Computed values

A substitutional silicon impurity at the arsenic site in Cu$_{3}$AsSe$_{4}$ (space group P-43m, no. 215) (substituted fraction x = 1/8) was studied in r2SCAN meta-GGA, where its DOS near E$_{F}$ (about ±0.4 eV) equals 0.432 states/eV per atom.

Within GGA-PBEsol, Mg$_{3}$Ag$_{3}$Zn$_{2}$ (space group P-1, no. 2) is found to have a DOS near E$_{F}$ (about ±0.4 eV) of 0.266 states/eV per atom.